Within r2SCAN meta-GGA, Co$_{6}$PdPt (Pmma) is found to have a formation energy per atom of -0.05 eV atom⁻¹.

Ba3Ag2AuBi3 (P-62m) was studied in r2SCAN meta-GGA, where its formation energy per atom equals -0.84 eV atom⁻¹.

Within r2SCAN meta-GGA, Nb$_{2}$Re (P$\bar{3}$m1) (nonmagnetic calculation) is found to have a formation energy per atom of -0.25 eV atom⁻¹.

In experiments on Ba(ClO4)2 (phase not stated), the formation enthalpy is -806.7 kJ/mol (298 K). Ba(ClO4)2 (C2/m) was studied in r2SCAN meta-GGA, where its formation energy per atom equals -0.74 eV atom⁻¹.